{"formula": "BiCaS2F", "sg": "P4/nmm, tetragonal", "case": "two-dimensional crystal, 1-layer slab", "xc": "PBE+D3", "valence band maximum below the vacuum level [eV]": 4.93}
{"formula": "CdZn7S2Se2Te4", "sg": "Pm, monoclinic", "xc": "PET-OMat-S (machine-learned potential)", "polycrystalline shear wave velocity [km s⁻¹]": 2.094, "Debye temperature from elastic constants [K]": 233.7}
{"formula": "HfTiN2", "sg": "P-3m1", "xc": "DFT-PBEsol", "a-axis lattice constant [Å]": 3.040, "unit cell dimension c [Å]": 5.379, "calculated density [g/cm³]": 9.810, "avg. NN distance rNN [Å]": 2.191, "minimum nearest-neighbour distance [Å]": 2.169}
{"formula": "Bi2Sb2STe5", "sg": "C2/m, monoclinic", "xc": "PBE+D3(BJ)", "a-axis lattice constant [Å]": 19.97, "cell parameter along the b axis [Å]": 4.264, "unit cell dimension c [Å]": 7.366, "calculated density [g/cm³]": 7.100, "avg. NN distance rNN [Å]": 3.010, "β angle of the conventional unit cell [degrees]": 96.70}
{"formula": "ordered InP0.5Sb0.5", "sg": "P3m1, trigonal", "xc": "PET-OMat-S+D3(BJ) (machine-learned potential)", "mean atomic volume [Å³/atom]": 30.2}
{"formula": "Zn5S3Te2", "sg": "C2", "case": "(100) surface, 4.5 Å film", "xc": "DFT-PBE", "remark": "doubtful: it includes the strain energy of another functional's geometry", "E_surf [J m⁻²]": 0.56}
{"formula": "alpha-magnesium dichloride", "sg": "R-3m, rhombohedral", "case": "two-dimensional crystal, 1-layer slab", "xc": "PBEsol+D3", "valence band maximum below the vacuum level [eV]": 8.55}
{"formula": "tetrapalladium sulfide (Pd4S)", "sg": "P-421c, tetragonal", "case": "(100) facet, 5.1 Å slab", "xc": "DFT (r2SCAN)", "work function φ [eV]": 5.11}